1. orthorhombic Ta$_3$N$_5$, Ni$_{\mathrm{Ta}}$, site 8f (6 × N, mean bond length 2.09 Å): r²SCAN closest nickel–nitrogen distance, charge state -2 1.96 angstrom, Ni displacement from the ideal lattice site, charge state -2 0.18 angstrom, closest nickel–nitrogen distance, charge state -3 1.99 angstrom, Ni displacement from the ideal lattice site, charge state -3 0.03 angstrom
2. ordered Sc$_{0.125}$Al$_{0.875}$N in #8, Ni$_{\mathrm{Sc}}$, ordered alloy: HSE06 closest nickel–nitrogen distance, charge state -2 1.99 angstrom, Ni displacement from the ideal lattice site, charge state -2 0.34 angstrom
3. h-BN in P63/mmc, Ni on B's site: r²SCAN+rVV10 (remark: this charge state isn't settled) closest nickel–nitrogen distance, charge state +1 1.77 angstrom, Ni displacement from the ideal lattice site, charge state +1 0.98 angstrom, closest nickel–nitrogen distance, charge state 0 1.81 angstrom, Ni displacement from the ideal lattice site, charge state 0 1.09 angstrom
4. wurtzite AlN in #186, Ni$_{\mathrm{Al}}$: HSE06 closest nickel–nitrogen distance, charge state +1 1.89 angstrom, Ni displacement from the ideal lattice site, charge state +1 0.02 angstrom, closest nickel–nitrogen distance, charge state 0 1.93 angstrom, Ni displacement from the ideal lattice site, charge state 0 0.00 angstrom, closest nickel–nitrogen distance, charge state -1 2.01 angstrom, Ni displacement from the ideal lattice site, charge state -1 0.04 angstrom
5. GaAl7N8 in Cm, Ni on Ga's site, an ordered alloy: HSE06 closest nickel–nitrogen distance, charge state -2 2.02 angstrom, Ni displacement from the ideal lattice site, charge state -2 0.25 angstrom
6. Al3 N4 Y1 in #8, Ni$_{\mathrm{Al}}$, ordered alloy, Wyckoff position 2a, coordinated by 4 N at an average distance of 1.96 Å: HSE06 closest nickel–nitrogen distance, charge state -1 2.02 angstrom, Ni displacement from the ideal lattice site, charge state -1 0.30 angstrom, closest nickel–nitrogen distance, charge state -2 2.04 angstrom, Ni displacement from the ideal lattice site, charge state -2 0.62 angstrom